Formula	Symmetry	System	Method	Remark	Result
ordered Ba₀.₅Sr₀.₅CrO₄	R3̄	p-type conduction	r²SCAN + SOC	The holes are so heavy that they may hop rather than move in bands, which the calculation assumes	S at carrier concentration 1e+18 cm⁻³ and T = 300 K 783 μV/K; S at carrier concentration 1e+19 cm⁻³ and T = 300 K 584 μV/K; S at carrier concentration 1e+20 cm⁻³ and T = 300 K 387 μV/K; S at carrier concentration 1e+21 cm⁻³ and T = 300 K 195 μV/K
BaCa₂MgO₈Si₂	P3̄m1	p-type conduction	r²SCAN + SOC	-	maximum PF/τ at 300 K 13 ×10¹⁰ W/(m K² s); maximum PF/τ at 600 K 26 ×10¹⁰ W/(m K² s); maximum PF/τ at 900 K 33 ×10¹⁰ W/(m K² s)
Sc₈Te	P6̄2m	-	r2SCAN	-	electron-phonon coupling strength 0.38; Σλ_ν/λ for the three lowest phonon branches (ν = 1–3) 25 %; Tc 0.18 K; anisotropic superconducting transition temperature 0.29 K; McMillan Tc 0.20 K; Tc (Allen-Dynes) 0.21 K
CuO₆PtSr₃	C2/c	for T = 300 K	r2SCAN	-	frequency ω at which the normalized cumulative κL of 100 nm grains reaches 50% 72 cm^-1; frequency ω at which the normalized cumulative κL of 100 nm grains reaches 90% 185 cm^-1